DFT results

crystal  space group  method  result
HgAsP  R3m, no. 160  r²SCAN  C33 20.92 GPa; C44 2.80 GPa; Voigt-Reuss-Hill Poisson ratio ν_VRH 0.271
Mg6RhAg  I4/mmm  GGA-PBEsol  C33 60.64 GPa; C44 52.96 GPa; Voigt-Reuss-Hill Poisson ratio ν_VRH 0.255; longitudinal sound velocity vl (polycrystalline) 4.987 km/s; transverse wave speed cT in a polycrystalline solid 2.860 km/s; Debye temperature from elastic constants 354.3 K